DFT results

| Compound | Case | Method | Remark | Formation energy in charge state +1 [eV] |
|---|---|---|---|---|
| O vacancy with one H inside, in amorphous InZnO (cation ratio In:Zn = 2:1) | averaged over 7 sites coordinated by 3 In and 1 Zn, E$_{F}$ at the CBM, referenced to ½O$_{2}$ and ½H$_{2}$ | HSE06 | a learned potential made the glass; not checked against measurements | 2.36 |